BeSiP2 (space group Pna21) | SevenNet-0 (machine-learned potential) | shear modulus (Hill average): 30.10 GPa | Young's modulus (Hill average): 81.04 GPa | Poisson's ratio (Hill average): 0.346 | longitudinal speed of sound in a polycrystal: 7.234 km/s | transverse speed of sound in a polycrystal: 3.509 km/s | elastic Debye temperature: 458.2 K
Cs2SiH6 (space group Fm-3m, cubic) | PET-OMAD-S (machine-learned potential) | longitudinal speed of sound in a polycrystal: 2.820 km/s | transverse speed of sound in a polycrystal: 1.536 km/s | elastic Debye temperature: 201.4 K